Q: What does RPBE on PBEsol geometries give for Nb on Mo's site at the 1/2⟨111⟩ edge dislocation in Mo (space group Im-3m) (Burgers vector 1/2⟨111⟩, line along ⟨112⟩, glide plane (110), one defect per 7.7 Å of line) (remark: the same calculation in r2SCAN missed its lab check in other metals)?
A: The binding energy to the dislocation (positive if they attract) is 0.29 eV.

Q: What does r2SCAN meta-GGA give for carbon on the silicon site at the undissociated 60° dislocation in silicon (space group Fd-3m, #227) (Burgers vector 1/2⟨110⟩, line along ⟨110⟩, glide plane (111), core structure: glide set, with a 5/7 ring and its core atoms paired along the line, one defect per 15.4 Å of line) (remark: this method missed its lab check; the clean dislocation would itself be charged)?
A: The binding energy to the dislocation (positive if they attract, charge 0) is 1.33 eV.

Task: estimate the r2SCAN meta-GGA result for Al_Si at the C-core Lomer edge dislocation in silicon carbide (space group F-43m, #216) (Burgers vector 1/2⟨110⟩, line along ⟨110⟩, glide plane (001), core structure: 5/7 ring, one defect per 12.3 Å of line) (remark: this method missed its lab check in Si; the crystal between the cell's cores is strongly sheared).
Answer: binding energy to the dislocation (positive if they attract, charge -1) 1.22 eV

Task: estimate the HSE06 on r2SCAN geometries result for As on Ga's site at the As core of the 90° Shockley partial in GaAs (space group F-43m) (Burgers vector 1/6⟨112⟩, line along ⟨110⟩, glide plane (111), core structure: glide set, with the double-period reconstruction, one defect per 16.0 Å of line) (remark: the same calculation in r2SCAN missed its lab check in Si).
Answer: binding energy to the dislocation (positive if they attract, charge 0) 1.21 eV

Task: estimate the GGA-PBEsol result for chromium replacing rhodium at the 60-degree (1/2)⟨110⟩ dislocation in rhodium (space group Fm-3m, #225) (1/2⟨110⟩(111) slip system, dislocation line along ⟨110⟩, one defect every 8.0 Å along the dislocation) (remark: the same calculation in r2SCAN missed its lab check in other metals).
Answer: binding energy to the dislocation (positive if they attract) 0.20 eV

Task: estimate the RPBE on PBEsol geometries result for tantalum replacing copper at the 60-degree (1/2)⟨110⟩ dislocation in copper (space group Fm-3m, #225) (1/2⟨110⟩(111) slip system, dislocation line along ⟨110⟩, one defect every 7.6 Å along the dislocation) (remark: the same calculation in r2SCAN missed its lab check).
Answer: binding energy to the dislocation (positive if they attract) 0.19 eV

Task: estimate the dielectric-dependent r2SCAN hybrid on r2SCAN geometries result for the Ga vacancy at the threading mixed (a+c) dislocation in GaN (space group P63mc) (Burgers vector 1/3⟨11-23⟩, line along [0001], glide plane (1-100), lowest core structure found, one defect per 10.4 Å of line) (remark: the same calculation in r2SCAN missed its lab check in Si; the core shifts or is rebuilt, so it depends on the defects' spacing; may not be converged with the cell's size; a neighbour fills the vacancy at the core or in the bulk).
Answer: binding energy to the dislocation (positive if they attract, Fermi level at mid-gap, charge +1 at the core and -1 in the bulk) 5.30 eV

Task: estimate the HSE06 on r2SCAN geometries result for Bi on Ge's site at the 30° Shockley partial in Ge (space group Fd-3m) (Burgers vector 1/6⟨112⟩, line along ⟨110⟩, glide plane (111), core structure: glide set, with its core atoms paired along the line, one defect per 16.1 Å of line) (remark: the same calculation in r2SCAN missed its lab check in Si; an electronic state is unsure).
Answer: binding energy to the dislocation (positive if they attract, charge +1) 0.26 eV